compound, theory, remark, result
oxygen interstitial defect in amorphous In-Ga-Zn oxide of metal composition In:Ga:Zn = 1:1:4, DD-PBE0, a learned potential made the glass; not checked against measurements; it may sooner change its charge at some sites; a lower hop is often missed, "standard deviation over sites of the lowest single-hop barrier (charge -2, the spare oxide ion moves on) 0.24 eV"
H interstitial in amorphous SnO2, HISS, a learned potential made the glass; not checked against measurements, "standard deviation over sites of the lowest single-hop barrier for proton transfer to another O, charge +1 0.35 eV"
oxygen vacancy in amorphous In–Si–Zn–O (In:Si:Zn = 3:1:2), DD-PBE0, a learned potential made the glass; not checked against measurements, "inter-site standard deviation of the lowest single-step vacancy migration energy, charge +2 0.38 eV"
Cl_i in amorphous InGaZnO4 generated with a cooling rate of 270 K/ps, HISS, a learned potential made the glass; not checked against measurements; a lower hop is often missed; one hop doesn't show how mobile it is, "spread (standard deviation) across sites of the lowest one-hop diffusion barrier of Cl, charge -1 0.58 eV"
Cl on O's site in amorphous Ga-Zn oxide (Ga:Zn = 1:1), hybrid DFT (HSE06), a learned potential made the glass; not checked against measurements; a lower hop is often missed; one hop doesn't show how mobile it is, "spread (standard deviation) across sites of the lowest one-hop diffusion barrier of Cl, charge +1 0.57 eV"